Crystal, System, Theory, Remark, "EB(C 1s) (adsorbate-free surface E_vac = 0, calibrated to one experimental line) [eV]"
(101) surface of α-cristobalite SiO₂ with a single-silanol density of 4.9 nm⁻², "C atom (in C8H11O2Si; bonded to H and 2 C; one of 5 alike) of the adsorbed product of the step O-H* + SiPh(OMe)3 → O-SiPh(OMe)2* + MeOH, coverage 0.61 per nm²", PBEsol ΔSCF on r2SCAN+rVV10 geometries, "its lab check passed, but had no case like this; the product may have lower forms", 290.44